{"formula": "monoclinic Sc2Se3(010) slab", "sg": "P21/m", "case": "thickness t = 9.5 Å", "xc": "LDA", "EA [eV]": 4.66}
{"formula": "Cd4ZnSe2Te3", "sg": "R3m", "case": "(11-20) surface, 8.8 Å film", "xc": "AM05", "EA [eV]": 3.86}